First-principles data

formula & symmetry & functional & result \\
\hline
Cs13Nb2In6As10 & P-1 & r2SCAN+rVV10 & effective valence band density of states (300 K) 1.6e+20 per cm³; splitting between the top valence band and the next same-spin band 0.93 eV; energy offset to the valence-band maximum of the other spin channel 0.98 eV \\
monoclinic InAu$_2$CuO$_6$ & C2/c, No. 15 & r2SCAN+U+rVV10 & electric field gradient (EFG) V$_{zz}$ at copper nuclei -13.4 ×10²¹ V/m²; Cu quadrupolar asymmetry parameter η$_Q$ 0.14; Cu quadrupolar coupling magnitude 71.4 MHz; highest NQR transition frequency for Cu 35.8 MHz; electric field gradient (EFG) V$_{zz}$ at indium nuclei 19.4 ×10²¹ V/m²; In quadrupolar asymmetry parameter η$_Q$ 0.28 \\
monoclinic Ti$_6$C$_3$O$_2$N & C2/m, No. 12 & r2SCAN & E$_f$ -1.81 eV per atom \\
orthorhombic AlZn$_2$CaSi & Imm2, No. 44 & r2SCAN & ε$_1$ at 633 nm 12; ε$_2$ at 633 nm 20 \\
tetragonal Ni$_6$AsTe$_2$ & I4mm, No. 107 & r2SCAN & interband ε$_2$ at 0.5 eV 76; interband ε$_2$ at 0.75 eV 63; interband ε$_2$ at 1 eV 32; interband ε$_2$ at 1.25 eV 30; interband ε$_2$ at 1.5 eV 21; interband ε$_2$ at 2 eV 13 \\
Zr3GeC2 & P63/mmc & r2SCAN & electric field gradient (EFG) V$_{zz}$ at germanium nuclei -21.5 ×10²¹ V/m²; Ge quadrupolar asymmetry parameter η$_Q$ 0.00; Ge quadrupolar coupling magnitude 102 MHz; highest NQR transition frequency for Ge 17.0 MHz; electric field gradient (EFG) V$_{zz}$ at carbon nuclei 0.30 ×10²¹ V/m²; C quadrupolar asymmetry parameter η$_Q$ 0.00 \\
hexagonal BeTi$_6$Sb$_2$ & P-62m, No. 189 & r2SCAN & Bader partial charge averaged over Ti sites 0.88 e; Bader partial charge averaged over Be sites -1.64 e; Bader partial charge averaged over Sb sites -1.82 e \\
triclinic Cd$_2$FeP$_2$O$_8$ & P-1, No. 2 & r2SCAN+U shifted to the HSE06 gap & refractive index at 35° from [001] at a wavelength of 589 nm 1.74; refractive index for 589 nm light polarised at an angle of 29° to the a-axis 1.76; refractive index at 589 nm for light polarized at 51° to b 1.77 \\
tetragonal Ga$_2$NiMn & P4/mmm, No. 123 & r2SCAN & average volume of manganese atoms by Bader partitioning 12.5 Å³; average volume of nickel atoms by Bader partitioning 12.2 Å³; average volume of gallium atoms by Bader partitioning 13.5 Å³ \\
rhombohedral BiAu$_9$Sr$_2$ & R-3m, No. 166 & r2SCAN & maximum ρλ over the transport axes 34.1 ×10⁻¹⁶ Ω m² \\
L13 CuPt$_3$ & - & r2SCAN & L* 88; color coordinate a* 1; CIELAB b* (+ yellow, − blue) 4; C*$_{ab}$ 4 \\
Ba2Pd6SnAs & R-3m & r2SCAN & elastic shear modulus 20.9 GPa; Young's modulus E 58.0 GPa; Poisson's ratio ν 0.39; crystallographic density D$_x$ 7.99 g/cc; modulus of hydrostatic compression 84.7 GPa; elastic anisotropy index Aᵁ 1.4 \\
Au2GaBi2 & C2/m & r2SCAN & closest Au–Ga contact distance 2.56 Å; closest Au–Bi contact distance 2.97 Å \\
tetragonal Au$_2$Nb$_2$Ta & I4/mmm, No. 139 & r2SCAN & Ta-5d N(E$_F$) per eV per Ta atom 0.52; Nb-4d N(E$_F$) per eV per Nb atom 1.05; Au-5d N(E$_F$) per eV per Au atom 0.11 \\
orthorhombic Al$_3$Ir$_2$NiZr$_2$Hf & Amm2, No. 38 & r2SCAN & n(Hf 5d) per atom summed over filled states 3.0; hafnium 5d band centre (filled states only, Fermi level at zero) -2.95 eV; n(Zr 4d) per atom summed over filled states 3.0; zirconium 4d band centre (filled states only, Fermi level at zero) -2.77 eV; n(Ni 3d) per atom summed over filled states 8.9; nickel 3d band centre (filled states only, Fermi level at zero) -2.32 eV \\
rhombohedral ZnIrNiBa & R3m, No. 160 & r2SCAN & DOS(E$_F$) 0.60 per eV per atom \\